We ran r2SCAN+rVV10 on a 5-layer stack of H-MoTe2 in AbA BcB AbA BcB CaC stacking (sites lettered from the bottom, anions in capitals) (remark: not checked against measurements) and found that its conduction band minimum relative to the vacuum above (at 0.60 of the way from Γ to K) is -4.058 eV, its share of the conduction band minimum on layer 1 from the bottom is 11 %, its share of the conduction band minimum on layer 2 from the bottom is 24 %, its share of the conduction band minimum on layer 3 from the bottom is 40 %, its share of the conduction band minimum on layer 4 from the bottom is 20 % and its share of the conduction band minimum on layer 5 from the bottom is 4 %.